DFT results

- c-Si (Fd-3m) at a substitutional N doping level of 9.2×10²⁰ cm⁻³ (atomic fraction 1.85%), periodic array of neutral dopants, at the undoped r2SCAN lattice, site symmetry 3m, no spin-orbit coupling: HSE06 on r2SCAN geometries (remark: not checked against measurements; another form is close in energy, and other methods may prefer it) calculated average position of the spin-majority impurity-derived gap band with respect to the valence band top 0.09 eV, calculated offset from the valence band maximum to the bottom of the majority-spin in-gap dopant band -0.07 eV, calculated energy above Ev of the top of the majority-spin impurity band in the band gap 0.25 eV, occupancy of the majority-spin in-gap impurity band 100 %, N contribution to the majority-spin impurity band in the band gap 12 %, fraction of the majority-spin in-gap impurity band localized on the nearest neighbors of N 37 %
- bulk InP (F-43m) in which C substitutes for 6.25% of the In (N_C = 1.2×10²¹ cm⁻³), periodic array of neutral dopants, at the undoped r2SCAN+rVV10 lattice, site symmetry 3m, no spin-orbit coupling: HSE06 on r2SCAN geometries (remark: not checked against measurements; another form is close in energy, and other methods may prefer it; the valence band edge is ill-defined) calculated average position of the spin-majority impurity-derived gap band with respect to the valence band top 0.35 eV, calculated offset from the valence band maximum to the bottom of the majority-spin in-gap dopant band 0.20 eV, calculated energy above Ev of the top of the majority-spin impurity band in the band gap 0.52 eV, occupancy of the majority-spin in-gap impurity band 100 %, C contribution to the majority-spin impurity band in the band gap 25 %, fraction of the majority-spin in-gap impurity band localized on the nearest neighbors of C 25 %
- F-43m 3C-SiC with 0.926% In occupancy of the C site (4.5×10²⁰ cm⁻³), periodic array of neutral dopants, at the undoped r2SCAN lattice, no spin-orbit coupling: r2SCAN (remark: not checked against measurements) calculated average position of the spin-majority impurity-derived gap band with respect to the valence band top 1.21 eV, calculated offset from the valence band maximum to the bottom of the majority-spin in-gap dopant band 1.15 eV, calculated energy above Ev of the top of the majority-spin impurity band in the band gap 1.28 eV, occupancy of the majority-spin in-gap impurity band 100 %, In contribution to the majority-spin impurity band in the band gap 30 %, fraction of the majority-spin in-gap impurity band localized on the nearest neighbors of In 24 %
- diamond (Fd-3m) with 1.56% of the C atoms replaced by N (2.8×10²¹ cm⁻³), periodic array of neutral dopants, at the undoped r2SCAN lattice, site symmetry 3m, no spin-orbit coupling: LAK on r2SCAN geometries (remark: not checked against measurements) calculated average position of the spin-majority impurity-derived gap band with respect to the valence band top 2.41 eV, calculated offset from the valence band maximum to the bottom of the majority-spin in-gap dopant band 2.01 eV, calculated energy above Ev of the top of the majority-spin impurity band in the band gap 2.56 eV, occupancy of the majority-spin in-gap impurity band 100 %, N contribution to the majority-spin impurity band in the band gap 27 %, fraction of the majority-spin in-gap impurity band localized on the nearest neighbors of N 48 %